First-principles data

We ran ωB97M-V/SMD//B3LYP-D4 with no outer waters on aqueous [GeCl3]⁻ (trigonal pyramidal, singlet) and found that its Ge charge in Knizia's intrinsic atomic orbital scheme is 0.51 e and its IAO charge per coordinated Cl (avg.) is -0.50 e.